r2SCAN with spin–orbit coupling run on Cu₃AsSe₄ in I4̄2m, holes (remark: The undoped crystal's own electrons and holes change the coefficient by 10 μV/K or more up to 10²¹ per cm³ at 300 K, up to 10²¹ at 600 K and up to 10²¹ at 900 K, and the second set's often at heavier doping and lower temperature too. Those values hang on the overlap, and on giving electrons and holes the same relaxation time. r2SCAN can close a real gap. HSE06 gives these bands no gap) finished: S at carrier concentration 1e+18 cm⁻³ and T = 600 K = 35 μV/K, S at carrier concentration 1e+19 cm⁻³ and T = 600 K = 36 μV/K, S at carrier concentration 1e+20 cm⁻³ and T = 600 K = 37 μV/K, S at carrier concentration 1e+21 cm⁻³ and T = 600 K = 42 μV/K
HSE06 run on Ga₂SrO₄ in P2₁ finished: electronic part of the relative permittivity (ε_el) = 3.02, real part of the refractive index = 1.74, birefringence = 0.025, normal-incidence reflectivity from ε_∞ = 0.073, electronic polarisability = 9.74 Å³ per formula unit